First-principles data

formula & space group & system & method & result & lab value \\
\hline
LaN2 & Fm-3m & - & DFT (LDA) & electronic density of states near the Fermi level (within about 0.2 eV) 1.350 states/eV per atom; average v_F 3.205 10⁵ m/s & - \\
VTiC₂ & P4/mmm & same cell size and shape as TiNbC₂ & DFT (LDA) & electronic density of states near the Fermi level (within about 0.2 eV) 0.482 states/eV per atom; average v_F 3.935 10⁵ m/s & - \\
rock-salt ScP & - & under 16 GPa pressure & DFT-PBE & electronic density of states near the Fermi level (within about 0.2 eV) 0.130 states/eV per atom; direction-averaged Drude plasma frequency 3.603 eV; bulk resistivity × MFP, directional mean 30.17 10⁻¹⁶ Ω m² & - \\
NbHf₂C₂N & I4mm & - & DFT (LDA) & electronic density of states near the Fermi level (within about 0.2 eV) 0.288 states/eV per atom & - \\
C54 TiSi2 & Fddd & +1.5% uniaxial strain along [010] & WC & electronic density of states near the Fermi level (within about 0.2 eV) 0.367 states/eV per atom & - \\
antiperovskite CdCNi₃ & Pm3̄m & - & DFT (r2SCAN) & electronic density of states near the Fermi level (within about 0.2 eV) 0.782 states/eV per atom & - \\
Rh₂LaGe₂ & I4/mmm & - & r2SCAN+rVV10 & electronic density of states near the Fermi level (within about 0.2 eV) 0.492 states/eV per atom & - \\
HfTiCAs & P3m1 & - & DFT-PBEsol & electronic density of states near the Fermi level (within about 0.2 eV) 0.731 states/eV per atom; average v_F 2.992 10⁵ m/s; VRH shear modulus G 26.90 GPa; polycrystalline Young's modulus (Hill) 76.55 GPa; C11 213.4 GPa; C12 156.2 GPa & - \\
CsCl-type OsSi & - & - & DFT-PBEsol & electronic density of states near the Fermi level (within about 0.2 eV) 0.129 states/eV per atom; VRH shear modulus G 142.4 GPa; polycrystalline Young's modulus (Hill) 371.7 GPa; C11 623.8 GPa; C12 164.4 GPa; C44 102.4 GPa & - \\
ZrNbC2 & P-3m1 & - & DFT-PBE & electronic density of states near the Fermi level (within about 0.2 eV) 0.351 states/eV per atom; average v_F 5.066 10⁵ m/s & - \\
PtPdGe & I4̄m2 & - & rVV10 & electronic density of states near the Fermi level (within about 0.2 eV) 0.294 states/eV per atom; average v_F 9.266 10⁵ m/s & - \\
Ni₂AuSi & Fm3̄m & - & LDA (VWN) & electronic density of states near the Fermi level (within about 0.2 eV) 0.514 states/eV per atom; average v_F 6.505 10⁵ m/s & - \\
CuSr₂O₃ & Immm & same cell size and shape as Sr₂PdO₃ & DFT (r2SCAN) & electronic density of states near the Fermi level (within about 0.2 eV) 0.119 states/eV per atom & - \\
CdIn2 & Fm-3m & - & DFT (r2SCAN) & electronic density of states near the Fermi level (within about 0.2 eV) 0.370 states/eV per atom; average v_F 13.62 10⁵ m/s; VRH shear modulus G 6.17 GPa; polycrystalline Young's modulus (Hill) 17.63 GPa; C11 48.00 GPa; C12 37.80 GPa & - \\
TaZr₂C₂N & P3̄m1 & - & DFT-PBEsol & electronic density of states near the Fermi level (within about 0.2 eV) 0.278 states/eV per atom; VRH shear modulus G 190.5 GPa; polycrystalline Young's modulus (Hill) 465.8 GPa; C11 520.0 GPa; C12 138.5 GPa; C13 178.2 GPa & - \\
InNb & I4₁/amd & same cell size and shape as NbAl & DFT-PBEsol & electronic density of states near the Fermi level (within about 0.2 eV) 0.485 states/eV per atom; average v_F 3.679 10⁵ m/s; direction-averaged Drude plasma frequency 3.242 eV; ħω_p,ab 2.855 eV; Drude plasma frequency for light polarized along c 3.902 eV; bulk resistivity × MFP, directional mean 19.31 10⁻¹⁶ Ω m² & - \\
Re₂Nb & I4/mmm & - & PBE+SOC & electronic density of states near the Fermi level (within about 0.2 eV) 0.772 states/eV per atom; average v_F 5.979 10⁵ m/s & - \\
VTa₂N₃ & P6̄m2 & - & DFT-PBEsol & electronic density of states near the Fermi level (within about 0.2 eV) 0.080 states/eV per atom; VRH shear modulus G 253.1 GPa; polycrystalline Young's modulus (Hill) 613.2 GPa; C11 654.3 GPa; C12 202.5 GPa; C13 152.7 GPa & - \\
CSi₃ & R3m & - & DFT-PBEsol & electronic density of states near the Fermi level (within about 0.2 eV) 0.204 states/eV per atom; average v_F 7.238 10⁵ m/s & - \\
hexagonal ReB₂ & P6₃/mmc & +1% [0001] uniaxial strain, lateral dimensions fixed & DFT-PBEsol & electronic density of states near the Fermi level (within about 0.2 eV) 0.219 states/eV per atom; direction-averaged Drude plasma frequency 6.114 eV; ħω_p,ab 4.535 eV; Drude plasma frequency for light polarized along c 8.428 eV; bulk resistivity × MFP, directional mean 10.77 10⁻¹⁶ Ω m²; resistivity–mean free path product in the basal plane 17.17 10⁻¹⁶ Ω m² & - \\
Pd & Fm-3m & at 6 GPa & AM05 & electronic density of states near the Fermi level (within about 0.2 eV) 2.077 states/eV per atom; average v_F 3.062 10⁵ m/s; direction-averaged Drude plasma frequency 7.670 eV; bulk resistivity × MFP, directional mean 3.965 10⁻¹⁶ Ω m² & Pd (Fm-3m) at ambient pressure: plasma energy = 6.5 eV (crystalline, Drude range up to 0.16 eV, damping 0.16 eV, optical) \\
PtCu & Pmmn & - & DFT-PBEsol & electronic density of states near the Fermi level (within about 0.2 eV) 0.814 states/eV per atom; average v_F 3.678 10⁵ m/s; direction-averaged Drude plasma frequency 5.551 eV; bulk resistivity × MFP, directional mean 8.078 10⁻¹⁶ Ω m² & - \\
IrS2 & P42/mnm & - & DFT (LDA) & electronic density of states near the Fermi level (within about 0.2 eV) 0.920 states/eV per atom & - \\
TiTaN & P3m1 & - & DFT (LDA) & electronic density of states near the Fermi level (within about 0.2 eV) 0.272 states/eV per atom; average v_F 3.677 10⁵ m/s & - \\
GeIn & Pm3̄m & same cell size and shape as PdIn & DFT-PBE & electronic density of states near the Fermi level (within about 0.2 eV) 0.455 states/eV per atom; average v_F 13.54 10⁵ m/s & - \\
rock-salt SnAs & Fm3̄m & ε_[001] = +2%, uniaxial & PBEsol+SOC & electronic density of states near the Fermi level (within about 0.2 eV) 0.318 states/eV per atom; average v_F 14.59 10⁵ m/s & - \\
CaPt5 & P6/mmm & - & DFT-PBEsol & electronic density of states near the Fermi level (within about 0.2 eV) 0.601 states/eV per atom; VRH shear modulus G 84.48 GPa; polycrystalline Young's modulus (Hill) 221.2 GPa; C11 284.8 GPa; C12 131.7 GPa; C13 130.4 GPa & - \\
Ag & Fm-3m & at 5 GPa & DFT (LDA) & electronic density of states near the Fermi level (within about 0.2 eV) 0.257 states/eV per atom; average v_F 14.37 10⁵ m/s; direction-averaged Drude plasma frequency 9.361 eV; bulk resistivity × MFP, directional mean 8.153 10⁻¹⁶ Ω m² & Ag (Fm-3m) at ambient pressure: plasma energy = 9.01 eV \\
ZnCd & Fd3̄m & - & DFT-PBE & electronic density of states near the Fermi level (within about 0.2 eV) 0.356 states/eV per atom; average v_F 16.00 10⁵ m/s & - \\
Al₂Mo & P4/mmm & - & DFT-PBEsol & electronic density of states near the Fermi level (within about 0.2 eV) 0.492 states/eV per atom; average v_F 4.284 10⁵ m/s; direction-averaged Drude plasma frequency 3.858 eV; ħω_p,ab 3.957 eV; Drude plasma frequency for light polarized along c 3.651 eV; bulk resistivity × MFP, directional mean 15.44 10⁻¹⁶ Ω m² & - \\
MgCNi₃ & Pm3̄m & under biaxial strain of +2% in the (001) plane & PW91 & electronic density of states near the Fermi level (within about 0.2 eV) 0.861 states/eV per atom & - \\
B2 AlCo & - & - & DFT-PBE & electronic density of states near the Fermi level (within about 0.2 eV) 0.433 states/eV per atom; average v_F 2.956 10⁵ m/s; direction-averaged Drude plasma frequency 3.961 eV; ħω_p,ab 3.953 eV; Drude plasma frequency for light polarized along c 3.977 eV; bulk resistivity × MFP, directional mean 17.16 10⁻¹⁶ Ω m² & - \\